compound	symmetry	case	functional	volume per atom [Å³ per atom]
In2AlN3	P-3m1	-1.6% biaxial strain in the (0001) plane	CHGNet 0.3.0 (machine-learned potential)	11.3
SnGe$_{7}$Si$_{4}$	No. 1	(001) plane strained biaxially by -0.8%	HISS+SOC	22.1